Simulation summary

GGA-PBE run on tetragonal ordered W0.5Mo0.5O3 (P4mm, tetragonal), neutral Mo on the W site, relative to the pure elements, supercell of 32 atoms (remark: doubtful) finished: E_f = 1.0 eV
GGA-PBE run on B19 Mg0.5Cd0.5 finished: density of states N(E) averaged over approximately E_F ± 0.2 eV = 0.344 states/eV per atom
GGA-PBE run on Pd4Co2Si3 (Amm2), (010) surface, 5.2 Å film finished: density of states N(E) averaged over approximately E_F ± 0.2 eV = 0.707 states/eV per atom, spin polarization ratio near the Fermi energy = -56.66 %, maximum site-projected spin moment = 0.923 μB
WC run on rhombohedral ZnMgSSe (R3m, rhombohedral), (11-20) slab, film thickness 8.1 Å finished: E_vac − E_VBM = 6.1 eV
PET-OMat-S (machine-learned potential) run on tetragonal Fe2YB2 (I4/mmm, tetragonal), (100) slab, film thickness 5.4 Å finished: surface energy γ = 2.5 J/m^2
GGA-PBEsol run on trigonal Ga2InP2As (P3m1, trigonal), S at the P position (next to 4 Ga), substitution level 1/8 finished: substitution energy = 0.2 eV
optB88-vdW run on HfTaSe4 (P2/m), sheet, 2 layers finished: WF = 5.0 eV
GGA-PBEsol run on rhombohedral In4Ga4Sb3AsBi4 (R3m, rhombohedral) (remark: doubtful) finished: formation energy per atom = 0.0 eV/atom
MACE-MPA-0+D3(BJ) (machine-learned potential) run on monoclinic Mo2WS3Se3 (Cm, monoclinic) finished: cell volume per atom = 19 Å³ per atom
optB88-vdW run on orthorhombic ZnCd2Te3 (Imm2, orthorhombic), (010) slab, film thickness 6.7 Å finished: E_vac − E_VBM = 5.2 eV
GGA-PBE run on trigonal TiHf2N3 (P-3m1, trigonal) finished: length of lattice vector a = 3.152 angstrom, unit-cell parameter c = 15.36 angstrom
r²SCAN run on rhombohedral GaInNAs (R3m, rhombohedral), neutral As on the Ga site, relative to the pure elements, supercell of 28 atoms (remark: doubtful: it includes the strain energy of another functional's geometry) finished: E_f = 2.2 eV